Simulation summary

Task: estimate the RPBE//rev-vdW-DF2 result for the splitting of adsorbed RuF into ruthenium and fluorine adatoms on the (0001) face of ruthenium already covered with 23.6 boron atoms per square nanometer (cell cross-section 1.02 nm^2) (remark: this method puts whole depositions too far uphill; the surface itself rearranges; the layer rearranges into a lower form than its reference; the layer has a lower arrangement that the search missed; the search may have missed a lower arrangement of the layer).
Answer: reaction energy (each species adsorbed separately) -0.72 eV

Task: estimate the RPBE//rev-vdW-DF2 result for the H-elimination step cyclo[C(CH)CHCHCHCHCH]* → cyclo[C(C)CHCHCHCHCH]* + H* on an Mo(110) slab (remark: not checked against measurements).
Answer: reaction energy (each species adsorbed separately) -0.24 eV